First-principles data

Calculations on Pd3CaAs [Imma] with r2SCAN yield a magnitude of CQ(As) of 33.9 MHz and a highest-frequency As NQR line of 17.1 MHz.